crystal, symmetry, functional, states at Fermi level with spin-orbit coupling [per eV per atom]
Sr2PtAg3Sn4, "P-4m2, #115", r2SCAN, 0.44